First-principles data

alpha-cristobalite SiO2 (101) surface, single silanol coverage 4.9 /nm², reaction O-H* + SiMe3(NMe2) → O-SiMe3* + HNMe2 (first ligand exchange), 1.63 nm² cell | ωB97M-V//r²SCAN+rVV10 with a CCSD(T) cluster correction (remark: not checked against measurements) | adsorption energy of the reactant before it reacts (negative values mean binding) -0.98 eV | reaction energy from separated reactants to separated products -1.01 eV | reaction energy ΔE, separated reactants → adsorbed products (before desorption) -1.77 eV | desorption energy E_des (gaseous product) 0.77 eV
a-InGaZnO (In:Ga:Zn = 5:1:6), O atom (bonded to 4 Zn; 3.38 Å from the defect) at interstitial H (charge -1; as a hydroxyl; nearest metals Zn at 2.4 Å, Ga at 2.5 Å, Zn at 2.6 Å, In at 2.8 Å and In at 3.0 Å) | DFT-r2SCAN (remark: not checked against measurements; a learned potential made the glass; it may ionize in a larger cell; metals trap two of the electrons, and in HSE06 such forms are almost never as stable as charge +1; without the cell's charged background, about 0.2 eV higher per unit of positive charge; with the core hole its sign may differ) | O 1s XPS binding energy shift (initial-state approximation) referenced to the mean of all O sites in the defect-free film -0.16 eV | initial-state O 1s core-level binding energy shift relative to the same atom in the defect-free structure 0.00 eV
rutile cell of 8 TiO2 formula units in which zirconium replaces 1 of the titanium atoms, (101) film clamped to the lattice of IrO2, space group P-1, the ideal rutile cell's axes | PBEsol on r²SCAN+rVV10 geometries (remark: not checked against measurements; for one orientation of the dopants) | mean Born effective charge Z*aa of O -3.17 e | average Born dynamical charge of O along b -3.00 e | average Born effective charge of O along the c axis -3.67 e
TaF5 adsorbed on Si(100)-(2×1), with one H on each dimer atom, coverage 0.85 per nm², intact | ωB97M-V//r²SCAN+rVV10 (remark: not checked against measurements; counts from the monomer, though the vapour can be largely dimers) | adsorption energy (negative if bound) -0.62 eV